Simulation summary

compound; space group; case; theory; result; experiment
CsNi2Te2; I4/mmm; -; DFT (r2SCAN); "density 6.19 g/cm³; energy above competing phases 50 meV/atom; cohesive energy 3.36 eV/atom; states at Fermi level 0.75 per eV per atom"; -
Zn4B6O13; I-43m; -; DFT (r2SCAN); "density 4.27 g/cm³; energy above competing phases -39 meV/atom; cohesive energy 5.78 eV/atom"; -
La4As3; I4/mmm; -; r²SCAN+rVV10; "density 6.33 g/cm³; energy above competing phases 20 meV/atom; cohesive energy 5.27 eV/atom; states at Fermi level 0.47 per eV per atom"; -
CrTaO4; Cmmm; -; r²SCAN+U; "density 7.57 g/cm³; energy above competing phases 24 meV/atom"; -
SeCl2; P212121; -; r²SCAN+D4; "density 2.86 g/cm³; energy above competing phases 106 meV/atom"; -
Sr4HgCdSn2; R-3m; -; DFT (r2SCAN); "density 5.70 g/cm³; energy above competing phases 10 meV/atom; cohesive energy 2.58 eV/atom"; -
La3Pd6Ga2; Im-3m; -; DFT (r2SCAN); "density 8.89 g/cm³; energy above competing phases 47 meV/atom; cohesive energy 4.67 eV/atom; states at Fermi level 0.64 per eV per atom"; -
ZrH2S; R3m; nonmagnetic calculation; DFT (r2SCAN); "density 4.59 g/cm³; cohesive energy 4.35 eV/atom"; -
DyCuZnAl2; I4mm; -; DFT-PBEsol; "density 6.65 g/cm³; states at Fermi level 0.38 per eV per atom"; -
ZnGa2SnP4; Pmn21; -; DFT (r2SCAN); "density 4.34 g/cm³; energy above competing phases 15 meV/atom; cohesive energy 3.38 eV/atom"; -
SiSe2; I-42d; -; DFT (r2SCAN); "density 3.89 g/cm³; energy above competing phases 17 meV/atom; cohesive energy 3.75 eV/atom"; SiSe2 (phase not stated): density = 3.665 g/cm³, cohesive energy = 3.61 eV per atom (heats of formation)
CdTeO3; Pbca; -; r²SCAN+rVV10; "density 5.90 g/cm³; energy above competing phases 34 meV/atom; cohesive energy 3.73 eV/atom"; CdTeO3 (cubic): density = 5.99 g/cm³
Gd3Au5O12; C2/c; -; DFT (r2SCAN); "density 10.17 g/cm³; cohesive energy 4.73 eV/atom"; -
Zn7BeTe8; F-43m; -; r²SCAN+rVV10; "density 5.64 g/cm³; energy above competing phases 9 meV/atom; cohesive energy 2.75 eV/atom"; -
V2FeB2; P4/mbm; -; DFT (r2SCAN); "density 6.35 g/cm³; energy above competing phases 51 meV/atom; cohesive energy 5.96 eV/atom; states at Fermi level 0.40 per eV per atom"; -
LaMg2VN4; P3121; -; DFT (r2SCAN); "density 4.50 g/cm³; cohesive energy 5.17 eV/atom"; -